Simulation summary

awaruite (Ni3Fe), under biaxial strain of -1.2% in the (001) plane
functional: HSE06
lowest optical phonon at the zone centre (negative if imaginary): 212.3 cm⁻¹

CV2 (space group P-3m1, No. 164), sheared by +5.4% between the [0001] and [1-100] axes
functional: MACE-MPA-0 (machine-learned potential)
lowest optical phonon at the zone centre (negative if imaginary): 177.2 cm⁻¹

Hf2SnSb3 (space group P-4m2, No. 115), under biaxial strain of +2.25% in the (100) plane
functional: HSE06
lowest optical phonon at the zone centre (negative if imaginary): 47.88 cm⁻¹

Ba2Y2LiAg3 (space group I4mm, No. 107), -1.5% uniaxial strain parallel to [001]
functional: MACE-MPA-0 (machine-learned potential)
lowest optical phonon at the zone centre (negative if imaginary): 40.65 cm⁻¹